Computed values

With HSE06, we obtain for AuGaO2 in P42/mmc a computed VBM–CBM gap of 1.1 eV.
With HSE06, we obtain for HfNiPb in F-43m a computed VBM–CBM gap of 0.3 eV.
Calculations on Li7Cu(SO4)4·4H2O in P1 with HSE06 yield a computed VBM–CBM gap of 4.5 eV.
Calculations on BaSr16Zn7W8O48 in P-1 with HSE06 yield a computed VBM–CBM gap of 4.4 eV.
With r²SCAN, we obtain for Na6CrO4(O2)2 in Pmn21 a computed VBM–CBM gap of 0.6 eV.
Calculations on Ba6SrCuSn8O24 in Cm with r²SCANh yield a computed VBM–CBM gap of 2.3 eV.
Calculations on NaLiLa4Co2O12 in P-1 with HSE06 yield a computed VBM–CBM gap of 1.8 eV.
With r²SCAN, we obtain for LaAgZn6Al4Ta4O24 in P23 a computed VBM–CBM gap of 3.9 eV.